1. Hf2Sc6N in #225: DFT-PBEsol shear modulus 13 GPa, Young's modulus 36 GPa